Computed values

## one CO2 molecule on free-standing monolayer h-BN with a 13-atom hole (the three rings about one B) whose 9 rim atoms each carry one H, in its physisorption well
HSE06-D3(BJ) on r2SCAN+rVV10 geometries results
theoretical HOMO–LUMO gap at the Γ point in a periodic sheet of 92 atoms: 5.51 eV

## one Ar atom on free-standing monolayer 1H-MoSe2 with O in place of one Se of the upper face, in its physisorption well on the way out below
r2SCAN+rVV10 results
theoretical HOMO–LUMO gap at the Γ point in a periodic sheet of 81 atoms: 1.54 eV

## single oxygen atom on a suspended single-layer 1H-MoS2 membrane with one sulfur atom missing from its upper side, where it lands from above
HSE06-D3(BJ) on r2SCAN+rVV10 geometries results
theoretical HOMO–LUMO gap at the Γ point in a periodic sheet of 80 atoms: 2.12 eV